With LDA on r²SCAN+rVV10 geometries, we obtain for a polar o-phase (Pca21) HfO2 (100) film with 6 layers of metal ions and vacuum on both sides (polar axis c, 1×2 cell, bare, doped with 1 Ti for Hf per 51 Å² cell, dopants in the second cation layer) (remark: the same calculation in r2SCAN+rVV10 missed its lab check; the doped film is only metastable with the dopants in the middle) a Ti seg. energy vs. mid-film position (favorable when negative) of -0.138 eV per Ti.